ZrMoN$_{2}$ (Pmmn) was studied in PET-MAD-S 1.6 (machine-learned potential), where its mean atomic volume equals 11.0 Å^3/atom.
LiVF$_{6}$ (C2/m) ([001] axis strained by +2.4%, remaining dimensions unchanged) was studied in HSE06 hybrid DFT, where its calculated energy gap equals 4.96 eV.